Crystal & Symmetry & System & Functional & Cleavage energy [J/m²] \\
\hline
skippenite (Bi2Se2Te) & R-3m & sheet, 1 layer & r²SCAN+D3(BJ) & 0.3 \\